acetylacetone (enol) adsorbed on 4H-SiC(0001), with one OH on each top Si atom, intact molecule, surface coverage 1.02 nm^-2 | r²SCAN+rVV10 (remark: an idealized termination) | Bader net charge on the adsorbed molecule or its fragments 0.02 e | adsorption-induced change in vacuum level, ΔE_vac -0.43 eV
bare Mo(110), trimethylgallium adsorbed on a full inhibitor layer of butanethiol (bound by BuSH → C4H9S* + ½ H2; 5.9 per nm²), 1.54 nm² cell | rev-vdW-DF2//r²SCAN+rVV10 (remark: not checked against measurements) | adsorption energy of the intact molecule, negative when bound -0.35 eV
Si (Fd-3m) with Bi on 1.56% of the Si sites (7.7×10²⁰ cm⁻³), periodic array of neutral dopants, at the undoped r2SCAN lattice, no spin-orbit coupling | r²SCAN (remark: not checked against measurements) | EF − E_CBM of the pure host at equal electron concentration with a homogeneous compensating background charge 0.237 eV
clean (100) surface of germanium with p(2×2) ordering of buckled dimers, C atom (bonded to 3 H and C) of intact adsorbed EtSH, coverage = 0.78/nm2 | r²SCAN on r²SCAN+rVV10 geometries | Bader atomic charge q(C) in the electronic ground state 0.02 e | Bader atomic charge q(C) in the core-hole final state, hole charge counted -1.10 e | core-hole-induced increase in the adsorbate's Bader electron count (overestimates CT) 0.21
pristine (100) surface of TiN, reaction Ru(chd)(CO)3 → C9H7O3Ru* + H* (by C-H scission, on the surface's metal atoms; Ru(chd)(CO)3 = tricarbonyl(1,3-cyclohexadiene)ruthenium) at a full inhibitor layer of acetic acid (bound by AcOH → C2H3O2* + ½ H2; 5.6 per nm²), lateral cell area: 1.78 nm² | optB88-vdW//r²SCAN+rVV10 (remark: not checked against measurements; from a constrained structure, not a true saddle) | ΔETS (vs. separated reactants) 3.45 eV | ΔETS, inhibited minus uninhibited surface, each at its best site 3.61 eV
reaction of Si(OH)2F-OH with HF in water that breaks the Si-O bond, associative pathway, 3 additional explicit waters, etchant concentration 1 mol/L | ωB97M-V/C-PCM//B3LYP-D4 (remark: this method missed its lab check; the change with temperature is unreliable) | log10 k (Eyring, per bond, k in s⁻¹, 80 °C, 1 M etchant) 4.4
the reaction HCHO* → HCO* + H* on Co(0001) | rev-vdW-DF2 | breaking C-H bond distance at the TS 1.54 angstrom | imaginary frequency of the transition state (magnitude, rigid slab) 786 cm^-1 | transition-state net Bader charge of the adsorbate -0.67 e | zero-point energy correction to the forward activation energy -0.11 eV
Ti(CH3)Cl* ⟶ Ti(CH3)* + Cl* at the Al-terminated (110) facet of γ-phase TiAl | harmonic transition-state theory on r²SCAN+rVV10//rev-vdW-DF2 (remark: the same calculation in rev-vdW-DF2 missed its lab check on barriers; the energy of spin polarization is rev-vdW-DF2's; the slab's lower magnetic state isn't used) | log10(k1/s⁻¹), forward step, T = 200 °C 0.9 | log10(k1/s⁻¹), forward step, T = 300 °C 3.0 | log10(k1/s⁻¹), forward step, T = 400 °C 4.4 | log10 kb (s⁻¹ per site, unit coverages) at 300 °C 12.0
hexagonal MoTe2 (2H, P63/mmc) with 12.5% Nb occupancy of the Mo site (1.6×10²¹ Nb atoms/cm³), neutral dopants periodically arranged in the layered bulk, cell fixed to the undoped r2SCAN+rVV10 one, spin-orbit interaction omitted | HSE06 on r²SCAN+rVV10 geometries (remark: not checked against measurements; the band is ill-defined at some k-points; the mass is rough, as the band is strongly mixed) | band velocity at the Fermi surface normalized to the undoped band's (corrected for the dopant array's band folding) 1.02
gas-phase reaction AlMe2(vinyl) → AlHMe2 + C2H2 | transition-state theory on ωB97M(2)//PBE0-D3(BJ) (remark: not checked against measurements) | log10 k∞ (s⁻¹) at 200 °C -9.2 | log10 k∞ (s⁻¹) at 300 °C -5.2 | log10 k∞ (s⁻¹) at 400 °C -2.4
2H-stacked WSe2 (P63/mmc) in which niobium substitutes for 3.12% of the tungsten atoms (impurity density 5.0×10²⁰ cm⁻³), neutral dopants periodically arranged in the layered bulk, cell fixed to the undoped r2SCAN+rVV10 one, spin-orbit interaction omitted | r²SCAN on r²SCAN+rVV10 geometries (remark: not checked against measurements) | VBM shift upon doping, with host-core alignment 0.053 eV | remaining spectral weight at the top of the valence band 97 % | Nb character of the VBM 3.4 % | conduction-band shift ΔEc relative to the undoped crystal, aligned at the host cores 0.024 eV | unfolded weight at the conduction band edge Ec 99 % | CBM weight on Nb 1.0 %
the gas-phase dissociation InCl2(NH3) → InCl2 + NH3 | PBE0-D3(BJ)//ωB97X-D3(BJ) (remark: not checked against measurements) | bond strength (BDE, 0 K) 0.88 eV
gas-phase reaction CoCp2 + Si(NH2)4 → Co(NHSi(NH2)3)Cp + CpH, second reactant: a molecular model of an amino group; surface modeled: silicon nitride | ωB97M-V//ωB97X-D3(BJ) (remark: not checked against measurements; another of the model's groups binds in the highest saddle, which may lie too low) | H(TS) − H(separated reactants) at 298 K on the doublet (S = 1/2) surface 109.1 kJ mol⁻¹
indium phosphide (F-43m), (110) antiphase boundary, one fault every 29 Å, translated parallel to the plane from the ideal position, stretched 2% along both in-plane axes | HSE06 on r²SCAN geometries (remark: not checked against measurements) | calculated bandgap of the fault-free crystal 1.033 eV
amorphous In-Ga-Zn oxide (In:Ga:Zn = 4:1:1), In atom (bonded to 5 O; 3.31 Å from the defect) at an O vacancy holding one H (charge -1; as H on metal; the missing O was bonded to 3 In and 1 Zn; nearest metals Ga at 1.7 Å, In at 1.7 Å, In at 2.5 Å, In at 2.9 Å and Zn at 3.2 Å) | r²SCAN (remark: such values missed their lab check, which had only other elements; a learned potential made the glass; metals trap two of the electrons, and in HSE06 such forms are almost never as stable as charge +1; the sign means little, as η is near 1) | C_Q(¹¹⁵In) 67 MHz | asymmetry parameter of the nuclear quadrupole interaction 0.99
Re at the coincidence interface of Mo(110) with N-terminated WC-type TaN(0001), one solute atom per 1.05 nm², matched at 15:14 surface cells, rotated by 0.4°, TaN strained by 1.4% and -0.7% | r²SCAN (remark: not checked against measurements; an idealized interface, with no sites tried inside the TaN; the fracture surfaces are metastable; may not be fully relaxed) | free-surface segregation energy of a solute from a substitutional site in bulk Mo to the TaN fracture surface (negative if bound) 0.67 eV
Al(NMe2)3 adsorbed on Ru(0001), with a full layer of H in fcc hollows, intact molecule, surface coverage 0.99 nm^-2 | r²SCAN+rVV10 (remark: a bond of the surface opens) | surface deformation energy 0.93 eV | molecular deformation energy on adsorption 2.04 eV | interaction term of the adsorption energy, with adsorbate and surface in their deformed geometries -4.13 eV | nonlocal vdW term of the adsorption energy -1.05 eV
clean Cu(111), reaction SiPh(OMe)3 → SiPh(OMe)2* + OMe* (SiPh(OMe)3 = trimethoxy(phenyl)silane), lateral cell area: 1.48 nm² | rev-vdW-DF2//r²SCAN+rVV10 (remark: r2SCAN+rVV10 missed its lab check on barriers) | energy barrier with respect to the adsorbed state 1.09 eV | ΔETS (vs. separated reactants) 0.24 eV
the gas-phase dissociative electron attachment e⁻ + GeMe3(SMe) → GeMe3⁻ + SMe | PBE0-D3(BJ)//ωB97X-D3(BJ) (remark: not checked against measurements) | 0 K thermochemical threshold energy 2.22 eV
adsorbed SiCl3OH on silicon-terminated MoSi2(10-11) (hexagonal polymorph) | r²SCAN+rVV10//rev-vdW-DF2 (remark: the same calculation in rev-vdW-DF2 missed its lab check on binding energies) | G_ads (harmonic), 10 Pa, 200 °C 0.70 eV | G_ads (harmonic), 10 Pa, 300 °C 0.95 eV | G_ads (harmonic), 10 Pa, 400 °C 1.20 eV
polar orthorhombic (Pca21) Hf0.5Zr0.5O2 with Fe on 6.25% of the cation sites and compensating vacancies on 1.56% of the O sites, fully relaxed, one Hf15Zr15Fe2O63 SQS, uniform switching through the tetragonal P4_2/nmc structure | r²SCAN+rVV10 (remark: this method missed its lab check; the tetragonal structure is distorted; real films switch at far lower fields) | intrinsic coercive field from max. dE/dP along the path, forward switching 11.8 MV/cm | intrinsic switching field from the maximum slope of the energy path, backward 10.9 MV/cm
Y_Hf–V_O pair at the 180° domain wall lying in the (100) plane of the polar o-phase (Pca2₁) of Hf0.5Zr0.5O2, with the tetragonal pattern reversed and the polar layers in register, cations ordered in planes that alternate along c, charge +1, defect at (0, 0, 0) and (-0.25, -0.25, 0.25) of the non-polar parent's cell, 3-fold O site, one defect per 51 Å² of wall, wall moving with oxygen crossing the cation plane | PBEsol on r²SCAN+rVV10 geometries (remark: not checked against measurements) | pristine-wall migration barrier for the same area of wall 0.116 eV
(101) surface of α-cristobalite SiO2 with 4.9 Q³ silanols per nm², reaction O-SiHCl2* + H → O-SiCl2* + H2 (hydrogen abstraction by a radical; following O-H* + SiHCl3 → O-SiHCl2* + HCl; the grafted Si is bonded to one O of the surface), periodic cell with a 1.63 nm² cross section | r²SCAN+rVV10 (remark: no other adsorption site was searched) | zero-point vibrational energy (ZPVE) correction to the adsorption energy prior to reaction 0.01 eV
diamond cubic Si (Fd-3m), Bi on Si's site, charge +1, no free-carrier scattering | r²SCAN + T-matrix and Boltzmann transport (remark: this method missed its lab check on dopants that give free carriers; rough, as it's largely extrapolated to long waves) | lattice thermal conductivity at room temperature for a defect concentration of 1 × 10²¹ cm⁻³ 16.1 W/(m·K)
aqueous-phase reaction of HF with the cyclic silicon nitride cluster Si(NH2)2NH(SiH2NH)3 that breaks the Si–N bond of Si(NH2)2-NH, associative pathway, 3 additional explicit waters, etchant concentration 1 mol/L | PBE0-D3(BJ)/SMD//B3LYP-D4 (remark: this method missed its lab check; the change with temperature is unreliable; probably overstates the barrier, as another protonated group would leave first; ωB97M-V's Si-N barriers are far below those from measured etch rates) | log10 k (Eyring, per bond, k in s⁻¹, 80 °C, 1 M etchant) 4.6
the reaction CCC* → C2* + C* on Al/Co-terminated CoAl(110) | harmonic transition-state theory on rev-vdW-DF2 (remark: this method missed its lab check on barriers; the program warned about an electronic state) | log10(k1/s⁻¹), forward step, T = 200 °C 0.1 | log10(k1/s⁻¹), forward step, T = 300 °C 2.3 | log10(k1/s⁻¹), forward step, T = 400 °C 3.8 | log10 kb (s⁻¹ per site, unit coverages) at 300 °C 3.2
freestanding (100)-oriented cubic Fm-3m HfO2 thin film with a thickness of 2 cation layers, adsorbates: none, symmetry: constrained | one-shot HSE06 on r²SCAN+rVV10 orbitals and geometries (remark: not checked against measurements; keeps its phase only while its symmetry is held) | E_surf (mean of both faces) 2.95 J/m^2 | relative energy ΔE referenced to monoclinic P21/c bulk 2576.3 meV per cation
amorphous In-Ga-O with In:Ga = 3:1, In atom (bonded to 6 O at 2.10 to 2.48 Å), pristine, quenched model 2 | r²SCAN with semicore states (remark: such values missed their lab check, which had only other elements; a learned potential made the glass) | C_Q(¹¹⁵In) 250 MHz
wurtzite AlN with 8.33% Lu on the cation sublattice, fully relaxed Al44Lu4N48 supercell, one special quasi-random structure | DFT-LDA (remark: the same calculation in r2SCAN+rVV10 missed its lab check) | in-plane optical dielectric constant (perpendicular to c) 4.71 | ε∞,∥ 4.93
isolated F⁰–Sn⁰ atom pair, lowest-lying state found, unrestricted orbitals | scalar-relativistic r²SCAN | twice the total spin projection (2S_z) at 0.2 Å 1 | twice the total spin projection (2S_z) at 0.25 Å 1 | twice the total spin projection (2S_z) at 0.3 Å 1 | twice the total spin projection (2S_z) at 0.35 Å 1 | twice the total spin projection (2S_z) at 0.4 Å 3 | twice the total spin projection (2S_z) at 0.45 Å 3
amorphous Ga-Zn-O with Ga:Zn = 2:1, Ga atom (bonded to 4 O at 1.82 to 1.91 Å), pristine, quenched model 2 | r²SCAN (remark: such values missed their lab check; a learned potential made the glass) | ⁷¹Ga QCC (C_Q) 22.3 MHz | asymmetry parameter of the nuclear quadrupole interaction 0.04
amorphous Si3N4 surface with 4.3 NH2 nm⁻² and 4.3 NH nm⁻², reaction [C2F3O2]* + MoCl5 → Cl* + [C2F3O2]MoCl4 at a full inhibitor layer of CF3COOH (bound by CF3COOH + NH2* → C2O2F3* + NH3; 3.4 per nm²), lateral cell area: 1.16 nm² | rev-vdW-DF2//r²SCAN+rVV10 (remark: not checked against measurements; its edge-sharing tetrahedra may be unusually reactive; one patch of a glass that a learned potential made; the slab has a lower form) | ΔETS (vs. separated reactants) 1.49 eV | energy barrier with respect to the adsorbed state 1.99 eV | reaction energy to the adsorbed products, relative to the separated reactants -0.09 eV | reaction energy between isolated reactants and isolated products 0.22 eV